DFT results

rock-salt HfB [Fm-3m] was studied in PET-OMAD-S (machine-learned potential) (remark: without LO-TO splitting), where its highest optical phonon frequency at Γ equals 494 cm^-1.
Within PET-OMat-S (machine-learned potential), B2 rhodium aluminide (remark: without LO-TO splitting) is found to have a highest optical phonon frequency at Γ of 272 cm^-1.
Pt3CuAl4 [R3] was studied in PET-OMat-S (machine-learned potential) (remark: without LO-TO splitting), where its highest optical phonon frequency at Γ equals 341 cm^-1.
Within PET-OMat-S+D3(BJ) (machine-learned potential), AlB5N5Sb [Cm, no. 8] (remark: without LO-TO splitting) is found to have a highest optical phonon frequency at Γ of 1397 cm^-1.
Within PET-OMAD-S (machine-learned potential), AgLiS2 [Pnnm, no. 58] (remark: without LO-TO splitting) is found to have a highest optical phonon frequency at Γ of 326 cm^-1.
Within LDA, scandium(III) chloride [R-3, no. 148] (+4.5% (0001) biaxial strain) (remark: without LO-TO splitting) is found to have a highest optical phonon frequency at Γ of 343 cm^-1.
InGa3TeSe3 [P3m1] (+2.4% shear strain between [1-100] and [11-20]) was studied in PBE+D3(BJ) (remark: without LO-TO splitting), where its highest optical phonon frequency at Γ equals 289 cm^-1.
Within PET-OMat-S (machine-learned potential), AlCMoTi [P-3m1, no. 164] (P = 4 GPa) (remark: without LO-TO splitting) is found to have a highest optical phonon frequency at Γ of 670 cm^-1.
Within MACE-MPA-0+D3(BJ) (machine-learned potential), ordered Hf1.5Zr1.5GeO8 [C2, no. 5] (remark: without LO-TO splitting) is found to have a highest optical phonon frequency at Γ of 752 cm^-1.
ordered Cd0.5Zn0.5O [P3m1, no. 156] (in the MgZnO2 lattice) was studied in MACE-MPA-0 (machine-learned potential) (remark: without LO-TO splitting), where its highest optical phonon frequency at Γ equals 641 cm^-1.
AuKS [Cmcm, no. 63] ([001] axis strained uniaxially by -0.8%) was studied in GGA-PBEsol (remark: without LO-TO splitting), where its highest optical phonon frequency at Γ equals 331 cm^-1.
Cs4S4Se [P-43m, no. 215] was studied in GGA-PBEsol (remark: without LO-TO splitting), where its highest optical phonon frequency at Γ equals 280 cm^-1.